DFT results

[DFT (r2SCAN)] U2N2S [P-3m1]: mean Bader basin volume (U) = 17.9 Å³, mean Bader basin volume (N) = 12.8 Å³, mean Bader basin volume (S) = 23.5 Å³